Calculated properties

| compound | space group | functional | splitting of the top two valence bands [eV] |
|---|---|---|---|
| rhombohedral Ca<sub>6</sub>N<sub>2</sub>Te<sub>3</sub> | R-3c, rhombohedral | r2SCAN+rVV10 | 0.32 |